Simulation summary

formula	symmetry	system	theory	remark	minimum wavelength for anomalous GVD in a waveguide [nm]
Ag$_{4}$GeTe$_{4}$	P2$_{1}$/c	-	MPB, on r²SCAN with the gap of HSE06	the shortest wavelength that was tried	1688
MgAl2O4 spinel	Fd-3m	-	MPB, on r²SCAN with the gap of HSE06	-	559
ZnSr$_{2}$S$_{3}$	Pnma	gap: own	MPB, on r²SCAN+rVV10	-	750
Ba2TiSnO6	Fm-3m	-	MPB, on r²SCAN with the gap of HSE06	-	638
palmierite-type Nb$_{2}$Ba$_{3}$O$_{8}$	R$\bar{3}$m	-	MPB, on r²SCAN with the gap of HSE06	-	603
tetragonal WSrO$_{4}$	-	-	MPB, on r²SCAN with the gap of HSE06	-	604
SnTiCa$_{2}$Si$_{2}$O$_{10}$	P$\bar{1}$	-	MPB, on r²SCAN with the gap of HSE06	-	663
monoclinic TaInO$_{4}$	-	gap: G0W0	MPB, on r²SCAN with the gap of G₀W₀@r²SCAN	-	558
zinc-blende MgSe	F$\bar{4}$3m	-	MPB, on r²SCAN with the gap of HSE06	-	767
double perovskite NbInBa$_{2}$O$_{6}$	-	-	MPB, on r²SCAN with the gap of HSE06	-	600
c-BAs	-	-	MPB, on r²SCAN with the gap of HSE06	the shortest wavelength that was tried	753
ordoñezite (ZnSb$_{2}$O$_{6}$)	-	-	MPB, on r²SCAN with the gap of HSE06	-	619
Ti$_{3}$PbO$_{7}$	P2$_{1}$/m	-	MPB, on r²SCAN with the gap of HSE06	-	651
Bi$_{4}$Au$_{3}$La$_{3}$	I$\bar{4}$3d	-	MPB, on r²SCAN with the gap of HSE06	the shortest wavelength that was tried	1826
TiSnB$_{2}$O$_{6}$	R$\bar{3}$	-	MPB, on r²SCAN with the gap of HSE06	-	829
TaZn$_{2}$N$_{3}$	Cmc2$_{1}$	-	MPB, on r²SCAN with the gap of HSE06	-	595
AlYO$_{3}$ perovskite	-	-	MPB, on r²SCAN with the gap of HSE06	-	507
ordered ZnTe$_{0.25}$Se$_{0.5}$S$_{0.25}$	I$\bar{4}$2m	-	MPB, on r²SCAN+rVV10 with the gap of HSE06	-	753
Ti$_{2}$ZrPb$_{3}$O$_{9}$	Pmm2	-	MPB, on r²SCAN with the gap of HSE06	-	614
TaYSr$_{2}$O$_{6}$	Fm$\bar{3}$m	-	MPB, on r²SCAN with the gap of HSE06	-	618
AlGa$_{2}$Te$_{3}$	C2/m	-	MPB, on r²SCAN with the gap of HSE06	-	768
Sc$_{4}$Sr$_{3}$O$_{9}$	R3	-	MPB, on r²SCAN with the gap of HSE06	-	638
Y4Ti3SnO14	R-3m	-	MPB, on r²SCAN with the gap of HSE06	-	635
K$_{2}$TiAs$_{2}$O$_{8}$	P$\bar{3}$	gap: G0W0	MPB, on r²SCAN with the gap of G₀W₀@r²SCAN	-	750